DFT results

crystal & symmetry & system & method & electronic DOS in a window of about ±0.2 eV centered on the Fermi energy [states/eV per atom] \\
\hline
Si4TaTi2Zr & Pmmm, #47 & pressurized to 16 GPa & SCAN & 0.423 \\